Simulation summary

1. intermetallic Y2ThRu3 in No. 164: r²SCAN ΔEf -0.41 eV/atom